First-principles data

| crystal | space group | case | theory | result |
|---|---|---|---|---|
| Ag1 Mg1 Sr1 | P4/nmm | at the lattice parameters of SrMgZn | r2SCAN+SOC | density of states N(E) averaged over approximately EF ± 0.2 eV 0.620 states/eV per atom |
| Bi4 La3 Y1 | Cmmm | sheared by +4.5% between the [100] and [001] axes | PBEsol | density of states N(E) averaged over approximately EF ± 0.2 eV 0.151 states/eV per atom; E_strain 13.08 meV per atom; τ 2.745 GPa |